Calculated properties

## MoN (space group Pnma), Pt migration by the interstitial mechanism, axes b < c < a
optB86b-vdW on r2SCAN geometries results
remark: not checked against measurements; the perfect host can distort, which makes this less sure
migration barrier E<sub>m</sub> (∥ [010]): 2.95 eV
E<sub>m</sub> in the (100) plane: 3.28 eV
upper bound on the migration barrier for three-dimensional diffusion: 3.68 eV
highest saddle-point energy along the Pt diffusion path relative to bulk Pt: 10.68 eV
energy cost of the true interstitial over the most stable form, where it replaces a host atom on its site: 1.56 eV
E<sub>m</sub> for the direct interstitial mechanism, solute never residing on a host site: 2.15 eV

## CoSi<sub>2</sub> (space group Fm-3m), palladium diffusing by the vacancy mechanism, starting from Pd on Si's site and a vacancy of Si, whose lowest pair has Pd moved to Co's site
RPBE on r2SCAN geometries results
remark: not checked against measurements; a structure wasn't relaxed in its final electronic state; an upper bound; activation energies built on it missed their lab check
E<sub>m</sub> in the (010) plane: 1.61 eV
upper bound on the migration barrier for three-dimensional diffusion: 1.61 eV
peak energy of the highest impurity–vacancy exchange step, measured from the most strongly bound impurity–vacancy pair: 1.65 eV

## Si<sub>3</sub>Ti<sub>5</sub> (space group P6<sub>3</sub>/mcm), migration of the iron interstitial
RPBE on r2SCAN geometries results
remark: not checked against measurements
migration barrier E<sub>m</sub> (∥ [001]): 0.22 eV
3D migration barrier: 1.91 eV
highest saddle-point energy along the Fe diffusion path relative to bulk Fe: 1.31 eV

## RuSi (space group Pm-3m), niobium diffusing by the vacancy mechanism, on Si's site, paired with a vacancy of Si
optB86b-vdW on r2SCAN geometries results
remark: not checked against measurements; activation energies built on it missed their lab check
3D migration barrier: 3.86 eV
peak energy of the highest impurity–vacancy exchange step, measured from the most strongly bound impurity–vacancy pair: 3.86 eV

## B<sub>2</sub>Nb (space group P6/mmm), migration of the zinc interstitial
RPBE on r2SCAN geometries results
remark: not checked against measurements
3D migration barrier: 3.30 eV
highest saddle-point energy along the Zn diffusion path relative to bulk Zn: 10.70 eV
energy cost of the true interstitial over the most stable form, where it replaces a host atom on its site: 3.16 eV
E<sub>m</sub> for the direct interstitial mechanism, solute never residing on a host site: 0.14 eV

## NNb (space group P-6m2), tin diffusing by the vacancy mechanism, on N's site, paired with a vacancy of N
r²SCAN results
remark: not checked against measurements; an upper bound; activation energies built on it missed their lab check
E<sub>m</sub> in the (001) plane: 4.12 eV
upper bound on the migration barrier for three-dimensional diffusion: 4.93 eV
peak energy of the highest impurity–vacancy exchange step, measured from the most strongly bound impurity–vacancy pair: 3.11 eV

## NbSi2 (space group P6222), Zr migration by the vacancy mechanism, on Nb's site, paired with a vacancy of Nb
optB86b-vdW on r2SCAN geometries results
remark: not checked against measurements; an upper bound; activation energies built on it missed their lab check
migration barrier E<sub>m</sub> (∥ [001]): 4.72 eV
upper bound on the migration barrier for three-dimensional diffusion: 4.96 eV
peak energy of the highest impurity–vacancy exchange step, measured from the most strongly bound impurity–vacancy pair: 3.83 eV

## Si<sub>2</sub>Zr (space group Cmcm), platinum diffusing by the vacancy mechanism, on Si's site, paired with a vacancy of Si, axes c < a < b
optB86b-vdW on r2SCAN geometries results
remark: not checked against measurements; activation energies built on it missed their lab check
migration barrier E<sub>m</sub> (∥ [001]): 1.72 eV
upper bound on the migration barrier within the (010) plane: 1.80 eV
upper bound on the migration barrier for three-dimensional diffusion: 2.30 eV
peak energy of the highest impurity–vacancy exchange step, measured from the most strongly bound impurity–vacancy pair: 1.58 eV

## Ni<sub>3</sub>Si (space group Pm-3m), cobalt diffusing by the vacancy mechanism, on Ni's site, paired with a vacancy of Ni
RPBE on r2SCAN geometries results
remark: not checked against measurements; an upper bound; activation energies built on it missed their lab check
3D migration barrier: 1.00 eV
peak energy of the highest impurity–vacancy exchange step, measured from the most strongly bound impurity–vacancy pair: 1.00 eV

## diffusion of the pair of substitutional Cu and a vacancy on Ru sites along the Σ9 (221)[1-10] symmetric tilt grain boundary in CsCl-type RuAl
PBEsol results
remark: not checked against measurements
[1-10] migration barrier: 1.89 eV
[11-4] migration barrier: 3.11 eV
minimum migration barrier over directions, relative to the bulk value: -0.45 eV
migration barrier in the easiest direction minus the bulk's, plus the segregation energy: -1.30 eV

## AlCV<sub>2</sub> (space group P6<sub>3</sub>/mmc), hafnium diffusing by the vacancy mechanism, on Al's site, paired with a vacancy of Al
RPBE on r2SCAN geometries results
remark: not checked against measurements; activation energies built on it missed their lab check
E<sub>m</sub> in the (001) plane: 0.87 eV
peak energy of the highest impurity–vacancy exchange step, measured from the most strongly bound impurity–vacancy pair: 0.87 eV

## Si<sub>2</sub>Ti (space group Cmcm), lanthanum diffusing by the vacancy mechanism, on Si's site, paired with a vacancy of Si, axes a < c < b
optB86b-vdW on r2SCAN geometries results
remark: not checked against measurements; activation energies built on it missed their lab check
migration barrier E<sub>m</sub> (∥ [100]): 2.41 eV
upper bound on the migration barrier within the (010) plane: 2.50 eV
upper bound on the migration barrier for three-dimensional diffusion: 3.77 eV
peak energy of the highest impurity–vacancy exchange step, measured from the most strongly bound impurity–vacancy pair: 2.41 eV